Calculated properties

gas-phase dissociative ionization e⁻ + Co(allyl)(CO)3 → Co(CO)3 + allyl⁺ + 2 e⁻ by ωB97M-V//ωB97X-D3(BJ) (remark: not checked against measurements; the double hybrid and the other functionals disagree) → thermodynamic energy threshold E_thr at 0 K 10.12 eV
the gas-phase dissociative electron attachment e⁻ + HfO(OH)2 → Hf(OH)2⁻ + O by ωB97M-V//ωB97X-D3(BJ) (remark: not checked against measurements) → thermodynamic energy threshold E_thr at 0 K 6.68 eV
gas-phase dissociative ionization e⁻ + SiH3(NEt2) → SiH3 + NEt2⁺ (rearranged) + 2 e⁻ by CCSD(T)//ωB97X-D3(BJ) (remark: not checked against measurements) → thermodynamic energy threshold E_thr at 0 K 8.90 eV
the gas-phase dissociative ionization e⁻ + ZnCl(Me-amd) → Zn(Me-amd) + Cl⁺ + 2 e⁻, Me-amd: N,N'-dimethylacetamidinato by B2GP-PLYP-D3(BJ)//ωB97X-D3(BJ) (remark: not checked against measurements) → thermodynamic energy threshold E_thr at 0 K 17.51 eV
the gas-phase dissociative ionization e⁻ + nOctSH → CH3CH2CH2CH2CH2CH2CH2CH2⁺ (rearranged) + SH + 2 e⁻, parent molecule: 1-octanethiol by PBE0-D3(BJ)//ωB97X-D3(BJ) (remark: not checked against measurements) → thermodynamic energy threshold E_thr at 0 K 9.87 eV
gas-phase dissociative ionization e⁻ + SiCl(OMe)3 → SiCl(OMe)2 + OCH3⁺ (rearranged) + 2 e⁻ by PBE0-D3(BJ)//ωB97X-D3(BJ) (remark: not checked against measurements) → thermodynamic energy threshold E_thr at 0 K 12.30 eV
gas-phase dissociative ionization e⁻ + Sn(iPr)(NMe2) → Sn(iPr) + NMe2⁺ + 2 e⁻ by B2GP-PLYP-D3(BJ)//ωB97X-D3(BJ) (remark: not checked against measurements; a ground state's spin is unsure; the ion is taken intact, though it has a lower isomer) → thermodynamic energy threshold E_thr at 0 K 11.60 eV
the gas-phase dissociative ionization e⁻ + HfF4(PH3) → HfF4⁺ + PH3 + 2 e⁻ by ωB97M-V//ωB97X-D3(BJ) (remark: not checked against measurements) → thermodynamic energy threshold E_thr at 0 K 14.43 eV
gas-phase dissociative electron attachment e⁻ + RhCp(C2H4)(CO) → Rh(C2H4)(CO) + Cp⁻ by ωB97M-V//ωB97X-D3(BJ) (remark: not checked against measurements) → thermodynamic energy threshold E_thr at 0 K 1.73 eV
dissociative (e,2e) ionization of gas-phase AgCl(N₂) to N₂⁺ and neutral AgCl by PBE0-D3(BJ)//ωB97X-D3(BJ) (remark: not checked against measurements) → thermodynamic energy threshold E_thr at 0 K 16.27 eV
production of OH⁻ plus InO by dissociative attachment of a free electron to vapor-phase InO(OH) by CCSD(T)//ωB97X-D3(BJ) (remark: not checked against measurements) → thermodynamic energy threshold E_thr at 0 K 1.36 eV
the gas-phase dissociative ionization e⁻ + GaH2(OEt) → GaH(OEt)⁺ + H + 2 e⁻ by PBE0-D3(BJ)//ωB97X-D3(BJ) (remark: not checked against measurements) → thermodynamic energy threshold E_thr at 0 K 10.14 eV
gas-phase dissociative electron attachment e⁻ + MoCl2(PMe3) → MoCl(PMe3)⁻ + Cl by ωB97M-V//ωB97X-D3(BJ) (remark: not checked against measurements) → thermodynamic energy threshold E_thr at 0 K 3.65 eV
gas-phase dissociative electron attachment e⁻ + AlMe2(dmae) → AlMe(dmae)⁻ + CH3, dmae: 2-dimethylaminoethoxo by ωB97M-V//ωB97X-D3(BJ) (remark: not checked against measurements) → thermodynamic energy threshold E_thr at 0 K 3.39 eV
the gas-phase dissociative ionization e⁻ + NSi2H6 → SiH3N + SiH3⁺ + 2 e⁻, parent molecule: disilylaminyl radical by ωB97M-V//ωB97X-D3(BJ) (remark: not checked against measurements) → thermodynamic energy threshold E_thr at 0 K 12.05 eV
electron-attachment-induced cleavage of vapor-phase TiH₃(SH) into neutral TiH₂(SH) and the atomic hydrogen anion by ωB97M-V//ωB97X-D3(BJ) (remark: not checked against measurements) → thermodynamic energy threshold E_thr at 0 K 1.47 eV